[HSE06 (relaxed in HSE06)] F_O in low-density a-InGaZnO4 (5.24 g/cm³), O site originally coordinated by two Zn (1.86, 1.89 Å) and one In (2.05 Å), Fermi level at the CBM, referenced to ½F2 and ½O2 (remark: a learned potential made the glass; not checked against measurements; one site in one model): formation energy (charge +1) = -0.87 eV
[rev-vdW-DF2] Rh(111) with adsorbed cyclo-C(C)CHCHCHCH (remark: this method missed its lab check): formation energy (against CH4(g) and H2(g)) = 5.64 eV
[r²SCAN+rVV10//rev-vdW-DF2] SiHN(CH3)2 adsorbed on Si-terminated NbSi2(10-12) (remark: the same calculation in rev-vdW-DF2 missed its lab check): formation energy (against CH4(g), NH3(g), SiH4(g) and H2(g)) = 0.39 eV
[optB88-vdW//rev-vdW-DF2] adsorbed cyclo[C(C(CH3)2)CHCHC(CH3)CHCH] on the Ru(0001) surface (remark: the same calculation in rev-vdW-DF2 missed its lab check): formation energy (against CH4(g) and H2(g)) = 5.99 eV
[RPBE//rev-vdW-DF2] CH2CHC(O)CCHC(ads) on Mo(110) (remark: the same calculation in rev-vdW-DF2 missed its lab check): formation energy (against CH4(g), H2O(g) and H2(g)) = 7.05 eV
[rev-vdW-DF2] CH3N(CH)CH3(ads) on Ir(111) (remark: this method missed its lab check): formation energy (against CH4(g), NH3(g) and H2(g)) = 1.65 eV
[rev-vdW-DF2] Mo(PF3)4 adsorbed on Si-terminated tetragonal MoSi2(112) (remark: this method missed its lab check; the surface itself rearranges): formation energy (against Mo(s), HF(g), PH3(g) and H2(g)) = -8.62 eV